First-principles data

Task: estimate the HSE06 hybrid DFT result for Cd3 Nd1 (#225) (remark: not the ground state).
Answer: calculated bandgap 0.00 eV

Q: What does DD-r2SCANH give for B1 P1 Si2 (#122) (under 6 GPa)?
A: The calculated bandgap is 0.91 eV.

Q: What does HSE06 hybrid DFT give for KNa2BiBr6 (R3)?
A: The calculated bandgap is 4.52 eV.

Q: What does DSH give for CaAl2Si2O8 (P-3)?
A: The calculated bandgap is 9.37 eV.

Q: What does r2SCAN meta-GGA give for Na2 O6 Sn1 Te1 (#146)?
A: The calculated bandgap is 3.36 eV.

Task: estimate the r2SCAN meta-GGA result for SrLi2GeS2Se2 (C2) (+1% biaxial strain in the (001) plane).
Answer: calculated bandgap 2.02 eV

Task: estimate the HSE06 hybrid DFT result for CuAu-ordered InGaP2 (#115) ([001] axis strained uniaxially by +0.5%).
Answer: calculated bandgap 1.78 eV
Experimentally, unstrained InGaP2 (phase not stated) has a band gap of 1.8 eV.

Q: What does rSCAN give for Al3 C1 Co8 (#89) (at the lattice parameters of W8Al3C)?
A: The calculated bandgap is 0.00 eV.

Task: estimate the r2SCAN meta-GGA result for K2HOCl (P21/m) (+2% uniaxial strain along [001]).
Answer: calculated bandgap 4.46 eV

Q: What does optB88-vdW give for Hf2PtS6 (P-3m1)?
A: The calculated bandgap is 0.69 eV.

Task: estimate the optB88-vdW result for Hf4AuC2As (P-6m2).
Answer: calculated bandgap 0.00 eV

Q: What does vdW-DF-cx give for Pt2 Te1 (#194) ([1-100] axis strained uniaxially by +3%)?
A: The calculated bandgap is 0.00 eV.